Computed values

With HSE06@PBE, we obtain for Mg4H7F (space group Amm2) (-1% uniaxial strain along [010]) a calculated band gap of 5.1 eV.

With DFT (PBE), we obtain for Sr2HfSnO6 (space group C2/m) (at 1.5 GPa) a calculated band gap of 4.0 eV.

With r2SCAN meta-GGA, we obtain for PtIr₂Al₆ (space group No. 47) (-1% biaxial strain parallel to (001)) a calculated band gap of 0.0 eV.

Calculations on HgZnS₂ (space group No. 156) (uniaxially strained by -0.8% along [0001]) with DFT (PBEsol) yield a calculated band gap of 0.3 eV.

With DFT-LDA, we obtain for Mg₂CuGeO₄ (space group No. 8) (uniaxially strained by -0.75% along [001]) a calculated band gap of 0.0 eV.

With HSEsol, we obtain for In₃As₂Sb (space group No. 1) (+0.75% biaxial strain parallel to (010)) a calculated band gap of 0.0 eV.

With GW (G₀W₀@PBE), we obtain for HfSnO₄ (space group No. 65) (-0.8% biaxial strain parallel to (100)) a calculated band gap of 3.8 eV.

With HSEsol, we obtain for ScInN2 (space group P3m1) (-1% biaxial strain in the (0001) plane) a calculated band gap of 2.4 eV.